First-principles data

At the PBE level, a neutral tin-site vacancy (VSn) in hexagonal NaSbSn in No. 186 (supercell size: 24 atoms) (remark: doubtful: the moment doesn't fit the electron count, so bands are partly filled on this k-mesh) shows a total magnetic moment per cell of 0.680 Bohr magnetons and a maximum local spin moment of 0.219 Bohr magnetons.
At the PBEsol level, a neutral Ge vacancy (site 2 of 5) in SiGe5N8 in Pm (28-atom cell) (remark: doubtful: the moment doesn't fit the electron count, so bands are partly filled on this k-mesh) shows a total magnetic moment per cell of 3.676 Bohr magnetons and a maximum local spin moment of 0.707 Bohr magnetons.
According to HSE06, a germanium-on-arsenic substitution (GeAs) in hexagonal AsBe2K2P in No. 187 (1 in every 4 substituted) (remark: doubtful) has a total magnetic moment per cell of 0.000 Bohr magnetons and a maximum local spin moment of 0.000 Bohr magnetons.
According to r2SCAN+rVV10, a neutral native carbon interstitial (C_i) in monoclinic C6Si5Sn in No. 5 (supercell size: 36 atoms) has a total magnetic moment per cell of 2 Bohr magnetons and a maximum local spin moment of 0.425 Bohr magnetons.
At the PBEsol level, a vanadium-on-molybdenum substitution in triclinic Rb2MoO4 (rubidium molybdate) in No. 2 (1 in every 4 substituted) shows a total magnetic moment per cell of 1 Bohr magnetons and a maximum local spin moment of 0.278 Bohr magnetons.
According to PBE+D3(BJ), Se substituting for N in willemite-II Si3N4 in I-43d (1 in 16) (remark: doubtful) has a total magnetic moment per cell of 0.124 Bohr magnetons and a maximum local spin moment of 0.014 Bohr magnetons.
At the LDA level, a neutral selenium-site vacancy (VSe) in trigonal Hf3S5Se in No. 156 (supercell size: 36 atoms) (remark: doubtful: the moment doesn't fit the electron count, so bands are partly filled on this k-mesh) shows a total magnetic moment per cell of 0.808 Bohr magnetons and a maximum local spin moment of 0.080 Bohr magnetons.
At the PBE level, a titanium-on-tantalum substitution (TiTa) in orthorhombic Ta2O5 (tantalum pentoxide) in No. 65 (1 in every 8 substituted) (remark: doubtful) shows a total magnetic moment per cell of 0.275 Bohr magnetons and a maximum local spin moment of 0.025 Bohr magnetons.
At the PBEsol level, neutral antisite yttrium on the indium sublattice (YIn) in cubic CInY3 in No. 221 (supercell size: 35 atoms) (remark: doubtful: the moment doesn't fit the electron count, so bands are partly filled on this k-mesh) shows a total magnetic moment per cell of 4.505 Bohr magnetons and a maximum local spin moment of 0.428 Bohr magnetons.
At the r2SCAN level, an arsenic-on-sulfur substitution (AsS) (site 3 of 3) in trigonal Hf2S3Se3Ti in No. 156 (with 16.7% arsenic) (remark: doubtful) shows a total magnetic moment per cell of 0.165 Bohr magnetons and a maximum local spin moment of 0.053 Bohr magnetons.
According to PBE, a cobalt-on-iron substitution (CoFe) in rhombohedral CrFeO3 in No. 148 (1 in every 8 substituted) has a total magnetic moment per cell of 15 Bohr magnetons and a maximum local spin moment of 3.509 Bohr magnetons.
At the PBE level, a neutral phosphorus-site vacancy (VP) in wurtzite aluminum phosphide (supercell size: 36 atoms) (remark: doubtful) shows a total magnetic moment per cell of 0.248 Bohr magnetons and a maximum local spin moment of 0.062 Bohr magnetons.
At the PBE+U level, a nitrogen-on-oxygen substitution (NO) (site 2 of 3) in monoclinic Ge3O8Ti in No. 12 (with 6.25% nitrogen) shows a total magnetic moment per cell of 0.999 Bohr magnetons and a maximum local spin moment of 0.575 Bohr magnetons.
According to HSEsol, a selenium-on-arsenic substitution (SeAs) in boron subarsenide (B6As) (1 in every 4 substituted) (remark: doubtful) has a total magnetic moment per cell of 0.000 Bohr magnetons and a maximum local spin moment of 0.000 Bohr magnetons.
At the PBE level, a neutral scandium-site vacancy (VSc) in O3-NaO2Sc (supercell size: 28 atoms) shows a total magnetic moment per cell of 3 Bohr magnetons and a maximum local spin moment of 0.222 Bohr magnetons.
According to PBE, a neutral N vacancy (site 6 of 6) in La3Sc2InN6 in P3m1 (36-atom cell) (remark: doubtful) has a total magnetic moment per cell of 0.904 Bohr magnetons.
At the PBEsol level, a tin-on-indium substitution (SnIn) in rhombohedral InF3 (indium fluoride) in No. 167 (with 12.5% tin) (remark: doubtful) shows a total magnetic moment per cell of 0.407 Bohr magnetons and a maximum local spin moment of 0.050 Bohr magnetons.
At the mBJ level, neutral antisite lithium on the magnesium sublattice (LiMg) in half-Heusler BiLiMg in No. 216 (supercell size: 24 atoms) (remark: doubtful) shows a total magnetic moment per cell of 0.337 Bohr magnetons and a maximum local spin moment of 0.043 Bohr magnetons.
According to PBEsol, a neutral fluorine interstitial defect (F_i) in rhombohedral InO4ScZn in No. 160 (supercell size: 28 atoms) (remark: doubtful: the moment doesn't fit the electron count, so bands are partly filled on this k-mesh) has a total magnetic moment per cell of 0.556 Bohr magnetons and a maximum local spin moment of 0.034 Bohr magnetons.
At the BLYP level, a neutral Zr vacancy in monoclinic ZrO2 in P21/c (24-atom cell) (remark: doubtful: the moment doesn't fit the electron count, so bands are partly filled on this k-mesh) shows a total magnetic moment per cell of 2.812 Bohr magnetons and a maximum local spin moment of 0.599 Bohr magnetons.
At the PBE level, Si substituting for B in a sheet of BAs (1 in 16) shows a total magnetic moment per cell of 1 Bohr magnetons and a maximum local spin moment of 0.144 Bohr magnetons.
According to LDA, a neutral indium-site vacancy (VIn) in cubic Al3InN4 in No. 215 (supercell size: 32 atoms) has a total magnetic moment per cell of 3 Bohr magnetons and a maximum local spin moment of 0.624 Bohr magnetons.
According to PBEsol, a neutral native tin interstitial (Sn_i) in cubic C4Si3Sn in No. 215 (supercell size: 32 atoms) (remark: doubtful) has a total magnetic moment per cell of 0.003 Bohr magnetons.
According to PBE, a neutral fluorine-site vacancy (VF) in rutile-type magnesium fluoride (+1.5% biaxial strain in the (001) plane, 24-atom supercell) has a total magnetic moment per cell of 1 Bohr magnetons and a maximum local spin moment of 0.040 Bohr magnetons.
At the revPBE level, a carbon-on-nitrogen substitution (CN) (next to 1 Ge and 2 Si) in tetragonal GeN8Si5 in No. 82 (1 in every 16 substituted) shows a total magnetic moment per cell of 1 Bohr magnetons and a maximum local spin moment of 0.521 Bohr magnetons.
According to r2SCAN+rVV10, Pb substituting for In (site 1 of 4) in In4P3As in P1 (1 in 16) (remark: doubtful: the moment doesn't fit the electron count, so bands are partly filled on this k-mesh) has a total magnetic moment per cell of 0.828 Bohr magnetons and a maximum local spin moment of 0.099 Bohr magnetons.
At the optB88-vdW level, Si substituting for N (4-fold site) in NaGe2N3 in Cmc21 (1 in 18) shows a total magnetic moment per cell of 1 Bohr magnetons and a maximum local spin moment of 0.235 Bohr magnetons.
According to PBEsol, a neutral silicon-site vacancy (VSi) in tetragonal O4SiSn in No. 113 (supercell size: 24 atoms) has a total magnetic moment per cell of 4 Bohr magnetons and a maximum local spin moment of 0.511 Bohr magnetons.
According to r2SCAN, a neutral zinc-site vacancy (VZn) (site 3 of 3) in rhombohedral Zn3TeO6 (zinc orthotellurate) in No. 146 (supercell size: 40 atoms) has a total magnetic moment per cell of 2 Bohr magnetons and a maximum local spin moment of 0.147 Bohr magnetons.
According to LDA, a carbon-on-nitrogen substitution (CN) (site 1 of 3) in trigonal AlGa5N6 in No. 157 (with 16.7% carbon) (remark: doubtful) has a total magnetic moment per cell of 0.063 Bohr magnetons and a maximum local spin moment of 0.010 Bohr magnetons.
At the PBEsol level, a zinc-on-lithium substitution (ZnLi) in cubic lithium sulfide (1 in every 32 substituted) (remark: doubtful: the moment doesn't fit the electron count, so bands are partly filled on this k-mesh) shows a total magnetic moment per cell of 0.706 Bohr magnetons and a maximum local spin moment of 0.008 Bohr magnetons.
According to PBE, O substituting for F in InHF2 in P4/mmm (25% O) has a total magnetic moment per cell of 0.991 Bohr magnetons.